Al(N(CH3)2)2(EtCp) adsorbed on Al/Ir-terminated IrAl(110) / rev-vdW-DF2 / shortest bond from adsorbate Al to surface Ir 2.49 Å / shortest bond from adsorbate Al to surface Al 2.65 Å / shortest bond from adsorbate C to surface Ir 2.18 Å / shortest bond from adsorbate C to surface Al 2.27 Å / shortest bond from adsorbate N to surface Ir 2.27 Å / longest C-C bond length within the adsorbate 1.53 Å
adsorbed Al atom on Al-precovered Ir(111), precoverage 11.6 × 10¹⁴ cm⁻², 1.03 nm² surface supercell / rev-vdW-DF2 (remark: the surface itself rearranges; the layer rearranges into a higher form than its reference, and a lower one may exist; the search may have missed a lower arrangement of the layer) / shortest bond from adsorbate Al to surface Ir 2.51 Å / shortest bond from adsorbate Al to surface Al 2.75 Å